Simulation summary

Calculations on the reaction Ru(acac)2* → Ru(acac)* + acac* on Al-terminated RuAl(100) (acac: acetylacetonate) with optB88-vdW//rev-vdW-DF2 (remark: this method puts whole depositions too far uphill) yield an energy of reaction with all species adsorbed separately of 0.41 eV. With r²SCAN+rVV10//rev-vdW-DF2, we obtain for the reaction Al(CH3CH(CH2)CH3)Cl* → Al(CH3CH(CH2)CH3)* + Cl* on Al/Co-terminated CoAl(110) (remark: this method puts whole depositions too far uphill; the slab's lower magnetic state isn't used) an energy of reaction with all species adsorbed separately of -0.28 eV. Calculations on the reaction Al(iPr-amd)(CH3)2* → Al(CH3)2* + iPr-amd* on Al-terminated θ-CuAl2(001) (iPr-amd: N,N'-diisopropylacetamidinate) with rev-vdW-DF2 (remark: this method puts whole depositions too far uphill) yield an energy of reaction with all species adsorbed separately of -0.14 eV. Calculations on the etch step *IrBr + *Br → IrBr2(g) (the Ir is an adatom, and takes Br from the terrace) on Ir(111) with 1.0 Br per nm² on its terrace (1.02 nm² cell) with RPBE//r²SCAN+rVV10 (remark: not checked against measurements; the open-shell product is less sure) yield an energy of reaction with the products at infinite separation of 3.42 eV and a product desorption energy of 3.30 eV. With HSE06-D3(BJ)//r²SCAN+rVV10, we obtain for the reaction CH3* + H* → CH4(g) (recombinative desorption) at two neighbouring top atoms (In-CH3 and Ga-H) on otherwise H-terminated GaN(0001) (θ_H = 0.75 ML, cell area 1.05 nm²) (remark: not checked against measurements) an overall reaction energy, products separated of 1.33 eV, a ΔEr to the adsorbed product state, prior to desorption of 0.99 eV and a desorption energy of the gaseous product of 0.34 eV. With r²SCAN+rVV10, we obtain for the reaction [C6H6N]* + WF6 → F* + [C6H6N]WF5 at a full inhibitor layer of aniline (bound by aniline + OH* → C6H6N* + H2O; 4.5 per nm²) on amorphous Al2O3 with 7.2×10¹⁴ OH/cm² (1.11 nm² of surface per supercell) (remark: not checked against measurements; one patch of a glass that a learned potential made; the slab has a lower form) an overall reaction energy, separated reactants to separated products of 0.66 eV. With rev-vdW-DF2, we obtain for *CH2CHCHCH → *CHCHCHCH + *H on the N/Ti-terminated TiN(100) facet (remark: not checked against measurements) an energy of reaction with all species adsorbed separately of 1.08 eV. With RPBE//rev-vdW-DF2, we obtain for *Mo(NH2)F4 → *MoF4 + *NH2 on β-Mo2N(001) (Mo/N-terminated) (remark: this method puts whole depositions too far uphill) an energy of reaction with all species adsorbed separately of 0.30 eV. With optB88-vdW//rev-vdW-DF2, we obtain for the reaction SiBr2N(CH3)2* → SiBrN(CH3)2* + Br* on Si-terminated ZrSi2(021) (axes c < a < b) (remark: not checked against measurements) an energy of reaction with all species adsorbed separately of -0.71 eV. Calculations on the reaction O-H* + SiMe2Cl2 → O-SiMe2Cl* + HCl (SiMe2Cl2 = dichlorodimethylsilane) on SiOCH, modeled as methylated amorphous SiO2 with 2.8 Si-CH3 and 1.4 OH per nm² (1.45 nm² of surface per supercell) with ωB97M-V//r²SCAN+rVV10 with a CCSD(T) cluster correction (remark: not checked against measurements; one patch of a glass that a learned potential made; the slab may have a lower form) yield an energy of the adsorbed products relative to the separated reactants of -0.83 eV, an overall reaction energy, separated reactants to separated products of -0.53 eV and a desorption energy of the gaseous by-product of 0.30 eV. Calculations on *SiHCl2 → *SiCl2 + *H on the Co/Si-terminated CoSi2(110) facet with r²SCAN+rVV10//rev-vdW-DF2 (remark: not checked against measurements) yield an energy of reaction with all species adsorbed separately of -0.03 eV. Calculations on the reaction Hf-O + HF → Hf-F + H-O of one molecule with one Hf-O bond in amorphous-phase HfAl2O5 (one representative bond, d(Hf–O) = 2.12 Å, forming ∠Hf–O–Hf = 90° and 95°, attacked Hf bound to 8 O, leaving O to 3 Hf) with r²SCAN on r²SCAN+rVV10 geometries (remark: the same calculation in r2SCAN+rVV10 missed its lab check on reaction energies; a learned potential made the glass; other bonds change too; the search is unsure in glasses with a metal; the molecule falls apart with no barrier) yield a reaction energy relative to the gas-phase molecule and the pristine glass (negative = exothermic) of -0.26 eV. With optB88-vdW//rev-vdW-DF2, we obtain for SiBrN(CH3)2* → SiN(CH3)2* + Br* on the Si-terminated NbSi2(10-12) surface (remark: not checked against measurements) an energy of reaction with all species adsorbed separately of -0.33 eV. With RPBE//r²SCAN+rVV10, we obtain for the etch step (*N)2SiF2 + HF(g) + NH3(g) → (*N)SiF3 + *NH + NH3(g) (HF breaking the Si-N back bond, with NH3 as the proton's relay; once the site has reacted with 1 HF; the site also has a dative bond to *NH2) on OH/NH-terminated β-Si3N4(0001) (6.0 OH/nm², 6.0 NH/nm²) (simulation box with 1.50 nm² in-plane area) (remark: not checked against measurements; the surface is metastable, as it has a lower form) an overall reaction energy (isolated reactants to isolated products) of 0.11 eV and an energy of reaction from infinitely separated reactants to surface-bound products prior to desorption of -0.24 eV. With r²SCAN+rVV10//rev-vdW-DF2, we obtain for the dissociation of adsorbed CH2CHCH2 into adsorbed CH2CCH2 and H on Cu(111) (remark: not checked against measurements) an energy of reaction with all species adsorbed separately of 0.82 eV. With rev-vdW-DF2, we obtain for the dissociation of adsorbed SiHCH3 into adsorbed SiCH3 and H on W(110) (remark: not checked against measurements) an energy of reaction with all species adsorbed separately of -0.43 eV. With rev-vdW-DF2, we obtain for the reaction SiFCH3* → CH3* + SiF* on Ru(0001) (remark: not checked against measurements) an energy of reaction with all species adsorbed separately of -0.48 eV. Calculations on AlH2I* → AlH2* + I* on the Al-terminated Al3Ta(110) surface with RPBE//rev-vdW-DF2 (remark: this method puts whole depositions too far uphill) yield an energy of reaction with all species adsorbed separately of 0.43 eV. With HSE06-D3(BJ)//r²SCAN+rVV10, we obtain for the reaction O-H* + Hf(NO3)4 → O-Hf(NO3)3* + HNO3 on amorphous WO3 surface bearing 4.1 OH groups per square nanometer, a model of the native oxide on W metal (1.46 nm² of surface per supercell) (remark: not checked against measurements; one patch of a glass that a learned potential made; the path is probably at a poor site) an energy of the adsorbed products relative to the separated reactants of -1.08 eV, an overall reaction energy, separated reactants to separated products of -1.09 eV and a desorption energy of the gaseous by-product of -0.02 eV. With r²SCAN on r²SCAN+rVV10 geometries, we obtain for the reaction Ti-O + H2O → Ti-OH + H-O of one molecule with one Ti-O bond in amorphous-phase TiO2 (mean of representative bonds, n = 3) (remark: the same calculation in r2SCAN+rVV10 missed its lab check on reaction energies; a learned potential made the glass; the search is unsure in glasses with a metal; at some sites the attacked bond doesn't fully break) a reaction energy relative to the gas-phase molecule and the pristine glass (negative = exothermic) of 0.76 eV. Calculations on the reaction HfCpCl3 → Hf(C5H5)Cl2* + Cl* (with one of the surface's OH pulled off it and onto the Hf, so that the unit has no bond to the surface; HfCpCl3 = trichloro(cyclopentadienyl)hafnium) on Cu2O(100) with 5.6 bridging OH per nm² (a model of copper's native oxide) (1.43 nm² cell) with HSE06-D3(BJ)//r²SCAN+rVV10 (remark: not checked against measurements; a product has no bond to the surface, and might desorb) yield an energy of the adsorbed products relative to the separated reactants of -1.58 eV. Calculations on *CHNH2 → *CNH2 + *H on the Al/Ir-terminated IrAl(110) facet with rev-vdW-DF2 (remark: not checked against measurements) yield an energy of reaction with all species adsorbed separately of -0.31 eV. Calculations on the reaction Pt(acac)2* → Pt(acac)* + acac* on Si-terminated PtSi(011) (axes b < a < c) (acac: acetylacetonate) with r²SCAN+rVV10//rev-vdW-DF2 (remark: this method puts whole depositions too far uphill) yield an energy of reaction with all species adsorbed separately of -3.70 eV. Calculations on bond scission in adsorbed Si2H6 to give 2 SiH3* on Mo(111) with optB88-vdW//rev-vdW-DF2 (remark: not checked against measurements) yield an energy of reaction with all species adsorbed separately of -2.99 eV.